Computed values

Crystal & Symmetry & System & Functional & Remark & Result \\
\hline
ZrO$_2$, tetragonal, S.G. P42/nmc, cation sites 6.25% Lu and 6.25% Ta & - & cell and ions relaxed to zero stress, single Zr$_{28}$Lu$_2$Ta$_2$O$_{64}$ SQS cell & r2SCAN+rVV10 & - & average Born effective charge of Lu 3.98 e; average Born effective charge of Zr 5.45 e; average Born effective charge of Ta 6.20 e; average Born effective charge of O -2.70 e \\
electron-induced heterolytic cleavage BiH$_2$ → BiH⁺ + H⁻ in the gas phase & - & - & CCSD(T)//ωB97X-D3(BJ) & not checked against measurements & thermodynamic threshold energy at 0 K 9.40 eV \\
amorphous In-Ga-Zn oxide (In:Ga:Zn = 1:1:2) & - & O atom (bonded to 2 In and 2 Zn; 2.98 Å from the defect) at an O vacancy holding two H (charge 0; as two H on metals; the missing O was bonded to 1 In and 3 Zn; nearest metals Zn at 1.8 Å, In at 2.1 Å, Zn at 2.1 Å, Zn at 2.6 Å and Zn at 3.5 Å) & r2SCAN & such values missed their lab check; a learned potential made the glass & ¹⁷O C_Q -3.25 MHz; asymmetry η$_Q$ of the quadrupole coupling tensor 0.71 \\
hydroxylated anatase-phase TiO$_2$ (001), terminal OH site density 4.7 per nm² & - & reaction O-H* + MoO2Cl2 → O-MoO2Cl* + HCl (first ligand exchange), surface cell area 1.28 nm² & r2SCAN+rVV10 & not checked against measurements & reaction energy from separated reactants to separated products -0.12 eV; E$_{rxn}$ at the most stable site found (separated products vs. separated reactants) -0.60 eV; energy change from separated reactants to products still adsorbed on the surface -0.61 eV; E$_{des}$ (product) 0.50 eV \\
reaction 3/2 MoSi2(s) + MoF6(g) → 1/2 Mo5Si3(s) + 3/2 SiF4(g) & - & - & r2SCAN+rVV10//rev-vdW-DF2 & this method missed its lab check, putting depositions too far uphill & electronic energy of reaction -5.92 eV; Gibbs free energy of reaction at 200 °C and 1 bar partial pressure of each gas -6.27 eV; Gibbs free energy of reaction at 300 °C and 1 bar partial pressure of each gas -6.35 eV; Gibbs free energy of reaction at 400 °C and 1 bar partial pressure of each gas -6.42 eV \\
HfO$_2$(-111) (monoclinic, hydroxylated, 2.3 terminal OH nm⁻² + 2.3 bridging OH nm⁻²) & - & Al atom (bonded to 2 C and Cl, and to O of the surface) of intact adsorbed AlMe2Cl, adsorption density 0.76 nm⁻² & r2SCAN ΔSCF on r2SCAN+rVV10 geometries & not checked against measurements & Al 2p3/2 photoelectron binding-energy shift ΔE$_b$, taking Al bonded to 2 C and Cl in gaseous AlCl(CH3)2 as zero -2.31 eV; initial-state part of the Al 2p3/2 shift (relative to Al bonded to 2 C and Cl in gaseous AlMe2Cl) -1.06 eV; final-state (screening) part of the Al 2p3/2 shift (relative to Al bonded to 2 C and Cl in gaseous AlMe2Cl) -1.25 eV \\
gas-phase reaction RuCp2 + H2O → RuCp(OH) + CpH & - & - & PBE0-D3(BJ) & not checked against measurements & reaction enthalpy at 298 K 273.1 kJ/mol; entropy change of the reaction at 298 K and 1 bar 68 J/(mol K) \\
non-crystalline Si$_3$N$_4$ with 4.3 surface NH$_2$ and 4.3 surface NH per square nanometer & - & tetrakis(dimethylamido)zirconium adsorbed, 1.16 nm² surface unit cell & transition-state theory on HSE06-D3(BJ)//r2SCAN+rVV10 & not checked against measurements; one patch of a glass that a learned potential made; the slab has a lower form & Arrhenius activation energy of molecular desorption at 250 °C 1.21 eV; log10 of the molecular desorption rate constant in s⁻¹ at 150 °C 6.4; log10 of the molecular desorption rate constant in s⁻¹ at 250 °C 9.2; log10 of the molecular desorption rate constant in s⁻¹ at 350 °C 11.0; log10 of the molecular desorption rate constant in s⁻¹ at 450 °C 12.4 \\
S in place of one Ir atom 2.2 Å below the stepped Ir(211) surface & - & - & RPBE on rescaled rev-vdW-DF2 geometries & the same calculation in rev-vdW-DF2 missed its lab check on pure metals; metastable, as the impurity lies over 1 eV lower away from the site & S-for-Ir substitutional energy with μ(S) = E(H$_2$S, gas) − E(H$_2$, gas) and μ(Ir) = E(solid Ir) per atom 2.35 eV; energy of segregation from the corresponding site 4.6 Å deep to this site (negative if favorable) -0.58 eV \\
bare Cu(111) & - & reaction Ta(NMe2)5 → Ta(NMe2)4* + NMe2* (Ta(NMe2)5 = pentakis(dimethylamido)tantalum) at a full inhibitor layer of acetylacetone (enol) (bound by Hacac → C5H7O2* + ½ H2; 2.7 per nm²), 1.48 nm² cell, gas at 10 Pa & transition-state theory on optB88-vdW//r2SCAN+rVV10 & not checked against measurements; an unconfirmed saddle; the inhibitors move aside, over an unknown barrier; with estimated vibrations & log10 of the surface reaction rate constant relative to the adsorbed state, k in s⁻¹, T = 250 °C -5.6 \\
CH3 adsorbed on Al-terminated θ-CuAl2(001) precovered with 4.1 CH3 per nm² & - & 1.46 nm² surface supercell & rev-vdW-DF2 & the surface itself rearranges & minimum adsorbate–surface C–Al distance 1.98 Å; d_C–H of the adsorbed species 1.10 Å \\
NbOI$_2$-type NbOBr$_2$ monolayer & - & with -2% biaxial strain applied, after relaxing an initially polar structure & PBEsol & the same calculation in r2SCAN+rVV10 missed its lab check; it has no polar well & polar displacement of the metals along the metal-oxygen chain axis 0.000 Å \\
the gas-phase dissociative ionization e⁻ + SiH(OMe) → SiH + OCH3⁺ (rearranged) + 2 e⁻ & - & - & PBE0-D3(BJ)//ωB97X-D3(BJ) & not checked against measurements & thermodynamic threshold energy at 0 K 11.78 eV \\
coherently strained Au film on bare TaC(100) & - & 1 monolayer & r2SCAN+rVV10 & - & work function, φ 4.62 eV; minimum first-layer–substrate Ta distance 2.70 Å; Bader atomic charge averaged over the first layer -0.25 e; magnitude of the Hirshfeld spin moment per top-layer atom 0.00 Bohr magnetons; ε$_d$ − E$_F$ (top layer) -3.07 eV \\
threefold-coordinated Ge atom bonded to two Ge and one O, close to the GeO$_2$/Ge(001) interface & - & 0.9 Å into the Ge from interface 1, total charge 0, reaction: Ge• + H2 → Ge-H + H & r2SCAN+rVV10 & one path at one site in one model; the released atom ends up bonded, not free; not checked against measurements & initial-state energy, E$_{IS}$, with the lone neutral dangling bond and H$_2$ in the gas phase as the energy zero 0.28 eV; relative energy of the transition state (zero: separated neutral dangling bond and H$_2$ gas molecule) 1.57 eV; asymptotic reaction energy (separated reactants to separated products) 1.66 eV \\
Al & Fm-3m & Cu-N pair (Cu on Al's site and interstitial N), 108-site supercell, 3.38 Å apart, sharing 2 host neighbours, N beside 4 Al & r2SCAN & - & minimum N-Al distance 1.85 Å \\
diamond cubic Si & Fd-3m & Sb on Si's site next to interstitial C, charge -1, Cs symmetry, local vibrational mode: the 3rd highest of 3, mostly of atoms other than the defect's C & r2SCAN & - & harmonic vibrational frequency 528 cm-1; harmonic frequency calculated in the 64-atom host supercell with one k-point 541 cm-1 \\
c-indium sesquioxide & - & Ga-vacancy pair (Ga$_{In}$–Va$_{In}$), charge -3, on the In site with 6 O at 2.18 Å and the In site with 6 O at 2.13 to 2.23 Å, atom: In with 6 O at 2.08 to 2.31 Å, 3.3 Å from the defect & HSE06 ΔSCF on r2SCAN geometries & such values missed their lab check, which had only other elements & indium 3d core-electron binding energy minus its value at the same site in the defect-free lattice -1.27 eV; In 3d XPS chemical shift vs. the mean of all indium sites in the defect-free crystal -1.25 eV \\
decomposition of adsorbed Rh(hfac)(CO) to adsorbed Rh(CO) and adsorbed hexafluoroacetylacetonate on Rh(111) & - & hfac: hexafluoroacetylacetonate & RPBE//rev-vdW-DF2 & this method puts whole depositions too far uphill & reaction energy for separately adsorbed reactants and products 0.25 eV \\
bond scission in a free CF$_3$CF$_2$CH$_3$ molecule to form CH$_3$CF$_2$ and CF$_3$ & - & parent molecule: 1,1,1,2,2-pentafluoropropane & CCSD(T)//ωB97X-D3(BJ) & not checked against measurements & bond strength (BDE, 0 K) 4.16 eV \\
amorphous InGaZnO$_4$ & - & Ga atom (bonded to 4 O; 3.95 Å from the defect) at an O vacancy holding one H (charge +1; as H on metal; the missing O was bonded to 1 Ga and 2 Zn; nearest metals Zn at 1.9 Å, Zn at 2.1 Å, Ga at 2.1 Å, Zn at 2.8 Å and In at 3.3 Å) & HSE06 on r2SCAN geometries & such values missed their lab check; a learned potential made the glass; includes a lasting rearrangement of the glass & ⁷¹Ga quadrupole coupling C_Q (eQV_zz/h) -14.8 MHz \\
α-quartz germanium oxide & P3$_1$21, #152 & vacancy-vacancy pair (Va$_{O}$–Va$_{O}$), charge +1, spin 1/2, about C1 symmetry, nucleus: O with 2 Ge at 1.73 to 1.76 Å, 3.88 Å from the atom with the most spin & DD-PBE0 on HSE06 geometries & this charge is never the stable one & ¹⁷O isotropic hyperfine coupling constant -16.8 MHz; ¹⁷O axial hyperfine parameter b with A∥ = a + 2b -7.26 MHz; ¹⁷O nuclear quadrupole coupling e²Qq/h -7.59 MHz; atomic spin population (Voronoi partitioning) 0.040 electrons \\
clean (0001) surface of ruthenium & - & trichloro(cyclopentadienyl)hafnium adsorbed on a full inhibitor layer of acetic acid (bound by AcOH → C2H3O2* + ½ H2; 7.6 per nm²), 1.57 nm² surface unit cell & r2SCAN+rVV10 & not checked against measurements & energy change on adsorption of the intact molecule (negative if bound) -0.46 eV \\
O vacancy with 2 added H atoms near the amorphous HfO$_2$/amorphous InGaZn$_4$O$_7$ interface & - & d$_{int}$ = 5.4 Å (in a-HfO$_2$, from interface #1) & r2SCAN & one site in one model; the defect moves or rebonds away from this site; a lower structure may be missing; the passivant doesn't stay bonded at the defect; not checked against measurements & energy change on passivation, atoms exchanged with H$_2$ molecules, Fermi level at midgap of amorphous InGaZn$_4$O$_7$ (negative if exothermic) -2.64 eV \\